Simulation summary

[r2SCAN-D4/SMD//B3LYP-D4] aqueous In(OH)₂(H₂O)-OIn(OH)₂(H₂O) + Cl⁻ reaction (In–O cleavage, In₂O₃ cluster model), 3 additional explicit H₂O, etchant at 1 mol L⁻¹, path starting with binding of the new group at the metal center (remark: this method missed its lab check; the metal has fewer neighbors than in many solids, so may react far more easily than its film; the metal may hold too few waters; ωB97M-V's barriers on metals are below measured ones; forms with a further bridge, which can be much lower, were left out): overall free-energy barrier ΔG‡ (25 °C, largest climb from the reactants or any earlier minimum) = 37.3 kJ/mol, log10 of the Eyring rate constant per bond (s⁻¹) at 25 °C and 1 M etchant = 6.3
[ωB97M-V/SMD//B3LYP-D4] HF₂⁻ cleavage of the Si–H bond of SiH(NH₂)₂–H in water, a hydrogen-rich nitride or polysilazane cluster model, 3 additional explicit H₂O, etchant at 1 mol L⁻¹, alternative pathway (associative) rather than the lowest found (remark: this method missed its lab check): overall free-energy barrier ΔG‡ (25 °C, largest climb from the reactants or any earlier minimum) = 100.2 kJ/mol
[r2SCAN-D4/SMD//B3LYP-D4] the aqueous cleavage of the Si-Ge bond of Si(GeH3)(OH)2-GeH3 (a cluster model of SiGe) by HF2⁻, 6 further explicit waters, etchant at 1 mol/L, associative path (remark: this method missed its lab check; ωB97M-V's barriers for Ge and SiGe are far above those from measured etch rates): overall free-energy barrier ΔG‡ (25 °C, largest climb from the reactants or any earlier minimum) = 47.7 kJ/mol, log10 of the Eyring rate constant per bond (s⁻¹) at 25 °C and 1 M etchant = 4.4
[LC-ωPBE-D3(BJ)/SMD//B3LYP-D4] the aqueous cleavage of the Ta-O bond of TaO(OH)2-OTaO(OH)2 (a cluster model of Ta2O5) by H2O2 (keeping its O-O bond), 3 further explicit waters, etchant at 1 mol/L, a path on which the metal first binds the new group (remark: this method missed its lab check; the metal has fewer neighbors than in many solids, so may react far more easily than its film; the metal may hold too few waters; ωB97M-V's barriers on metals are below measured ones; forms with a further bridge, which can be much lower, were left out): maximum Gibbs energy rise from the reactants or any on- or off-path minimum to a later transition state at 25 °C = 72.1 kJ/mol, log10 of the Eyring rate constant per bond (s⁻¹) at 25 °C and 1 M etchant = 0.2